Calculated properties

With HSE06 ΔSCF on r²SCAN+rVV10 geometries, we obtain for a surface Y atom (bonded to 4 O and 3 F; 1.3 Å below the surface's top heavy atom; one of 8 alike) of fluorinated bixbyite Y2O3(111) surface (9.3 F/nm²) (remark: its lab check passed, but had no case like this; one of several forms of this termination; less sure for a transition metal in a compound) an Y 3d5/2 relative binding energy (substrate line set to zero) of 1.22 eV.